DFT results

Task: estimate the B3LYP-D4/C-PCM result for the second transition state in the aqueous cleavage of the Si-N bond of Si(NH2)2(OH)-NH2 (a cluster model of silicon nitride) by water (helped by H3PO4) (3 further explicit waters, etchant at 1 mol/L, associative path; at this point: 2 H transfers).
Answer: Si-N distance (bond to the leaving group) 1.933 Å and magnitude of the imaginary frequency 746 cm-1

Task: estimate the B3LYP-D4/C-PCM result for the first transition state in the aqueous cleavage of the Si-N bond of SiH-NH at a corner of the cage Si4(NH)6, whose other corners bear H (a cluster model of silicon nitride) by OH⁻ (3 further explicit waters, etchant at 1 mol/L, associative path; at this point: Si-O forms).
Answer: Si-N distance (bond to the leaving group) 1.784 Å, magnitude of the imaginary frequency 136 cm-1, Si-O distance (forming bond) 2.458 Å and angle between the forming bond and the bond to the leaving group 175 degrees

Task: estimate the B3LYP-D4/C-PCM result for the second transition state in the aqueous cleavage of the Si-N bond of SiCl(OH)2-NHSiH3 (a cluster model of nitride with leftover Cl) by acid hydrolysis with H3O⁺ (3 further explicit waters, etchant at 1 mol/L, associative path; at this point: H transfer).
Answer: Si-N distance (bond to the leaving group) 1.987 Å and magnitude of the imaginary frequency 491 cm-1

Task: estimate the B3LYP-D4/C-PCM result for the fourth intermediate in the aqueous cleavage of the Si-N bond of Si(NHSiH3)(NH2)2-NH2 (a cluster model of silicon nitride) by H3PO4 (3 further explicit waters, etchant at 1 mol/L, associative path; at this point: adduct).
Answer: Si-N distance (bond to the leaving group) 1.988 Å